Computed values

Cd2SeTe (#160), -1.5% biaxial strain in the (0001) plane by PBE => cell volume per atom 32.4 Å³ per atom